Computed values

thermal ALD of MoSi2 on Mo/Si-terminated tetragonal MoSi2(110) from MoH2Cp2, then SiCl4, then H2, doses: 10 Pa for 2 s then 100 Pa for 10 s then 100 Pa for 10 s, with 5 s purges | a mean-field microkinetic model on r2SCAN+rVV10//rev-vdW-DF2 (worse than guessing on published processes) (remark: this model missed its lab check; the precursor already loosens a ligand as it lands; the model has no sink for the precursor's carbon, so any that stays limits growth; some by-products' volatility is assumed; no growth of MoSi2, with solid C favoured; that may be false, as this functional puts deposition too far uphill) | net Mo growth per cycle (400 °C): 0.0063 atoms/nm² | net Si growth per cycle (400 °C): 0.013 atoms/nm²
two-step (AB) thermal ALD of Mo on single-crystal Mo(111), A = MoF6, B = CH3OH, doses: 10 Pa for 2 s then 100 Pa for 10 s, with 5 s purges | a mean-field microkinetic model on r2SCAN+rVV10//rev-vdW-DF2 (worse than guessing on published processes) (remark: this model missed its lab check; saturation is unsure, as dense layers rebuild the surface; no growth of Mo, with solid MoF3 favoured; that may be false, as this functional puts deposition too far uphill) | net Mo growth per cycle (100 °C): 0.00 atoms/nm² | net Mo growth per cycle (200 °C): 0.00 atoms/nm²
thermal ALD of Mo5Si3 on Si-terminated Mo5Si3(110) using MoBr4 and then SiH2I2, doses: 10 Pa for 2 s then 100 Pa for 10 s, with 5 s purges | a mean-field microkinetic model on rev-vdW-DF2 (worse than guessing on published processes) (remark: this model missed its lab check; growth from the precursor alone may be false; some by-products' volatility is assumed; no growth of Mo5Si3; that may be false, as this functional puts deposition too far uphill) | net Mo growth per cycle (100 °C): 0.00 atoms/nm² | net Si growth per cycle (100 °C): 0.00 atoms/nm² | net Mo growth per cycle (200 °C): 0.00 atoms/nm² | net Si growth per cycle (200 °C): 0.00 atoms/nm² | net Mo growth per cycle (300 °C): 0.00 atoms/nm² | net Si growth per cycle (300 °C): 0.00 atoms/nm²